{"formula": "KPb3", "sg": "Pm-3m", "xc": "DFT (PBEsol)", "remark": "doubtful: the cell and its end members may not have kept one structure", "mixing energy relative to K and Pb in the Fm-3m structure [meV per atom]": -91.11}